{"formula": "SrS2", "sg": "I4/mcm, #140", "case": "neutral S monovacancy (V_S), 24 atoms per supercell", "xc": "DFT-r2SCAN", "mean radial shift ⟨Δr⟩ of the defect's first neighbours (negative if inward) [Å]": -0.319, "maximum host-atom displacement [Å]": 0.319}
{"formula": "HfGeO4", "sg": "I41/a, #88", "case": "neutral Ge monovacancy (V_Ge), vs. pure elements, 24 atoms/cell", "xc": "MACE-MPA-0 (machine-learned potential)", "E_form [eV]": 10.55}